Calculated properties

When Cs2MgCd2Te4 (C2/m) is calculated with r2SCAN+rVV10, the closest Cd–Te contact distance is 2.77 Å, the closest Mg–Te contact distance is 2.98 Å and the closest Cs–Te contact distance is 3.85 Å.

We ran r2SCAN+U+rVV10 on RbNaVI6 (P312) and found that its closest V–I contact distance is 2.74 Å, its closest Na–I contact distance is 3.12 Å and its closest Rb–I contact distance is 3.57 Å.